DFT results

Within PBEsol ΔSCF on r²SCAN+rVV10 geometries, a Hf atom (bonded to 4 Cl, and to 4 W of the surface) of intact adsorbed HfCl4 on W(110) (clean surface) (surface coverage 0.88 nm⁻²) (remark: its lab check passed, but had no case like this; its calibration, in a metal, may not carry over; less sure for a transition metal in a compound) is found to have a Hf 4f7/2 BE (vs. EF, one-point calibration to experiment) of 15.03 eV.
Within ωB97M-V/C-PCM//B3LYP-D4, aqueous-phase Ge-O bond scission by HCl in the SiGe oxide model cluster Ge(OH)3-OSiH3 (extra explicit H2O: 3, etchant: 1 mol/L, preassociated, mechanism: associative) (remark: this method missed its lab check) is found to have a free energy of the product complex with respect to the isolated reactants at 25 °C of 12.6 kJ mol⁻¹.
The etch step *Ga + *OH + HF(g) → *Ga-F + H2O(g) (HF turning OH into H2O, with its F going to Ga) on amorphous InGaZnO4 (6.9 OH/nm²) (lateral cell area of 1.16 nm²) was studied in ωB97M-V//r²SCAN+rVV10 (remark: not checked against measurements; one patch of a glass that a learned potential made; the surface is metastable, as it has a lower form), where its reactant adsorption energy before reaction (negative means binding) equals -0.79 eV, its reaction energy from the separated reactants to the separated products equals -0.33 eV, its E_rxn at the best site found, isolated reactants to isolated products equals -0.38 eV, its reaction energy before product desorption, relative to the separated reactants equals -1.04 eV and its ΔE_des of the gaseous product equals 0.71 eV.
Within ωB97M-V/SMD//B3LYP-D4, the Si-N bond-breaking step for H-rich SiN_x:H or polysilazane (cluster model SiH2(NH2)-NHSiH3) reacting with H3PO4 in water (3 added explicit waters, c(etchant) = 1 mol/L, along the associative path) (remark: this method missed its lab check) is found to have a complexation free energy at 25 °C (reactant complex minus separated reactants) of -0.1 kJ mol⁻¹, a G(TS1) − G(separated reactants) for Si–O formation at 25 °C of 9.2 kJ mol⁻¹, a ΔG of the first intermediate (adduct) vs. separated reactants at 25 °C of -35.2 kJ mol⁻¹, a ΔG(TS2, 2 H transfers) vs. separated reactants at 25 °C of 1.7 kJ mol⁻¹, a ΔG(separated reactants → adduct Int2) at 25 °C of -36.8 kJ mol⁻¹ and a free energy of the product complex with respect to the isolated reactants at 25 °C of -62.4 kJ mol⁻¹.
Within optB88-vdW//rev-vdW-DF2, decomposition of adsorbed Co(CO)(NO) to adsorbed Co(NO) and adsorbed CO on Co/Si-terminated CoSi2(110) (remark: this method puts whole depositions too far uphill) is found to have a ΔE_rxn (species adsorbed separately) of -0.64 eV.
A Zn atom (bonded to 4 O; 3.93 Å from the defect) at an O vacancy holding one H (charge +1; as H on metal; the missing O was bonded to 3 Ga and 1 Zn; nearest metals Ga at 1.8 Å, Ga at 2.2 Å, Ga at 2.3 Å, Zn at 2.3 Å and Ga at 2.9 Å) in amorphous indium gallium zinc oxide with an atomic ratio of In:Ga:Zn = 1:3:2 was studied in r²SCAN (remark: not checked against measurements; a learned potential made the glass; without the cell's charged background, about 0.2 eV higher per unit of positive charge; with the core hole its sign may differ), where its initial-state contribution to the Zn 1s binding energy shift from the average over Zn atoms in the defect-free film equals 0.22 eV and its initial-state Zn 1s core-level shift (CLS) from the same atom's binding energy in the pristine structure equals 0.19 eV.
the gas-phase reaction Hf(MeCp)2(CH3)2 + SiH3NHSiH3 → Hf(N(SiH3)2)(MeCp)2(CH3) + CH4 (second reactant: a molecular model of an imide bridge; surface modeled: silicon nitride) was studied in PW6B95-D3(BJ)//ωB97X-D3(BJ) (remark: not checked against measurements), where its 298 K activation enthalpy for the singlet channel measured from the separated-reactant asymptote equals 38.7 kJ mol⁻¹.
Within ωB97M-V//r²SCAN+rVV10, hexafluoroacetylacetone (enol) adsorbed on bare rutile SnO2(110) (coverage 0.78 per nm², reacted: split into C5HO2F6 (on Sn) and H (on O), 1 O-H bond opened) (remark: not checked against measurements; depends on the slab's thickness; other products may be lower) is found to have an energy change on reactive adsorption of the gas-phase molecule (negative if exothermic) of -3.42 eV.
interstitial F at the coincidence interface of Al-terminated θ-CuAl2(001) with two sheets of graphene (one solute in every 1.08 nm², 3:20 surface cells coincident, 15° twist, graphene lattice strained by 3.5% and -0.4%) was studied in RPBE+D4 (remark: not checked against measurements; an idealized interface, with no sites tried inside the graphene), where its segregation energy at the most stable site, relative to an interstitial site in bulk CuAl2 (negative = favourable) equals -1.53 eV.
BaAg5 (P6/mmm) (averaged over orientations, single crystal with fully diffuse surfaces) was studied in r²SCAN with spin–orbit coupling + a Boltzmann size-effect model (remark: not checked against measurements; its bulk resistivity comes from a calculation that missed its lab check), where its thin-film resistivity at 295 K and 5 nm thickness equals 50.4 uOhm cm, its thin-film resistivity at 295 K and 10 nm thickness equals 40.4 uOhm cm, its thin-film resistivity at 295 K and 20 nm thickness equals 35.3 uOhm cm and its thin-film resistivity at 295 K and 50 nm thickness equals 32.4 uOhm cm.
Within PBEsol on r²SCAN geometries, a single interstitial Ir atom in a-MoN (relaxed from the largest voids, site-averaged) (remark: the same calculation in r2SCAN missed its lab check; a learned potential made the glass; single hops understate the barrier to diffusion) is found to have an energy barrier of the most facile single hop of 1.33 eV and a transition-state solution energy for the easiest hop, relative to bulk iridium of 2.27 eV.
Interstitial H in cubic BAs (F-43m) (neutral, 1 unpaired electron) was studied in PBEsol (partly with r²SCAN force constants) + T-matrix and Boltzmann transport (remark: the same calculation in r2SCAN missed its lab check; leaves out scattering by the defect's spin or reorientation; from a small supercell, whose images affect the defect strongly; rough, as an atom is too loosely held to be harmonic), where its kL (300 K, defect conc. 1e17 cm⁻³) equals 1240 W/m·K, its 300 K lattice thermal conductivity at a defect density of 1E18 cm-3 equals 1120 W/m·K, its kL (300 K, defect conc. 1e19 cm⁻³) equals 636 W/m·K, its lattice thermal conductivity at 300 K for a defect concentration of 1 × 10²⁰ cm⁻³ equals 194 W/m·K and its phonon thermal conductivity at 300 K and a defect density of 1 × 10²¹ cm⁻³ equals 65.1 W/m·K.
a single gas-phase pair of neutral Mo and Cd atoms (lowest electronic state found, relative to the separated-atom limit) was studied in scalar-relativistic r²SCAN (remark: not checked against measurements), where its energy relative to the separated atoms at R = 0.8 Å equals 575.8 eV, its energy relative to the separated atoms at R = 0.9 Å equals 347.7 eV, its energy relative to the separated atoms at R = 1 Å equals 218.4 eV, its energy relative to the separated atoms at R = 1.1 Å equals 141.8 eV, its energy relative to the separated atoms at R = 1.2 Å equals 94.43 eV and its energy relative to the separated atoms at R = 1.3 Å equals 64.16 eV.
Within HSE06 + Boltzmann transport with a constant mean free path, HfRuSb (F-43m) (r2SCAN structure) (remark: the same calculation in r2SCAN missed its lab check) is found to have an apparent charge-carrier density from the modulus of the mean Hall constant at 295 K of 2.94 ×10²² cm⁻³ and a Hall mobility μH at 295 K per nanometer of mean free path of 1.98 cm² V⁻¹ s⁻¹.
Within scalar-relativistic r²SCAN, a single gas-phase pair of neutral Ir and Au atoms (positive sign corresponds to δ+ on Au, lowest electronic state obtained) is found to have a μ(R = 1 Å) of 0.87 D, a μ(R = 1.1 Å) of 0.31 D, a μ(R = 1.2 Å) of -0.76 D, a μ(R = 1.3 Å) of -1.56 D, a μ(R = 1.4 Å) of -0.28 D and a μ(R = 1.5 Å) of 0.35 D.
Within HSE, O at an interstitial site in amorphous In-Zn oxide (In:Zn = 1:3 at. ratio) (at a site where it rests at charge 0 as a peroxide ion, with O bonded to Zn at 1.94 Å, In at 2.17 Å, and O bonded to Zn at 1.98 Å, In at 2.24 Å, In at 2.63 Å, Fermi level at the conduction band minimum, against ½O2) (remark: a learned potential made the glass; not checked against measurements, and a related check on crystals missed; one site in one model; includes a lasting rearrangement of the glass) is found to have a charged-state formation energy (q = -2) of -0.28 eV.
Within r²SCAN+rVV10, N2 adsorbed on hydroxylated wurtzite ZnO(10-10), with 3.0 terminal OH, 3.0 bridging OH and 3.0 H2O per nm² (adsorbed as the whole molecule, 0.75 per square nanometre) (remark: not checked against measurements) is found to have an adsorption energy (negative if bound) of -0.18 eV.
Within r²SCAN+rVV10//rev-vdW-DF2, CH3C(CH)NC(CH3)NC(CH2)CH2* + O* → CH3C(C)NC(CH3)NC(CH2)CH2* + OH* on Cu(111) (remark: the same calculation in rev-vdW-DF2 missed its lab check) is found to have an activation barrier with respect to the separately adsorbed reactants of 1.33 eV.
Within DFT-LDA, monoclinic (P21/c) HfO2 with Sm on 18.8% of the cation sites and compensating vacancies on 4.69% of the O sites (stress-free, one quasi-random Hf26Sm6O61 cell) (remark: not checked against measurements) is found to have a direction-averaged optical permittivity of 4.83.
Within optB88-vdW//r²SCAN+rVV10, HfI4 adsorbed on a full inhibitor layer of acetylacetone (enol) (bound by Hacac + OH* → C5H7O2* + H2O; 3.3 per nm²) on OH-terminated amorphous HfO2 (6.7 OH nm⁻²) (lateral cell area: 1.19 nm²) (remark: not checked against measurements; one patch of a glass that a learned potential made; the adsorbed precursor has a lower state, perhaps behind a barrier) is found to have a ΔE_ads for the molecularly adsorbed state (negative = stable) of -0.74 eV.
The reaction O-SiCl3* + H2O → O-SiCl2(OH)* + HCl (co-reactant's ligand exchange; following O-H* + SiCl4 → O-SiCl3* + HCl; the grafted Si is bonded to one O of the surface) on low-cristobalite SiO2(101) with 4.9 single silanol groups per square nanometre (1.63 nm² slab cell) was studied in transition-state theory on r²SCAN+rVV10 (remark: this method missed its lab check on barriers; a higher saddle may lie on the way), where its log₁₀ of the first-order rate constant for reaction from the adsorbed state, in s⁻¹, at 300 °C equals 6.0 and its log₁₀ of the first-order rate constant for reaction from the adsorbed state, in s⁻¹, at 400 °C equals 6.7.
Within r²SCAN with semicore states, an O atom (bonded to 3 In and 1 Zn at 1.98 to 2.47 Å) in a-InZnO (In:Zn = 2:1) (sample 2, generated by quenching, no defect introduced) (remark: such values missed their lab check; a learned potential made the glass) is found to have a ¹⁷O quadrupole coupling C_Q (eQV_zz/h) of 1.09 MHz.
Vacancy-mediated migration of Co in hexagonal vanadium aluminum carbide (P63/mmc, hexagonal) (replacing aluminum, with an aluminum-site vacancy as its partner) was studied in PBEsol on r²SCAN geometries (remark: the same calculation in r2SCAN missed its lab check; diffusion in real samples may be far faster), where its Q with thermal equilibrium vacancies (relative to bulk Al) equals 3.89 eV.
H loss from cyclo[C(CH2CH3)CH2CH2CH2CH]* to the surface, giving cyclo[C(CH2CH3)CH2CH2CHCH]* + H*, on Ru(0001) was studied in RPBE//rev-vdW-DF2, where its TS energy vs. gas-phase reactant equals 0.62 eV.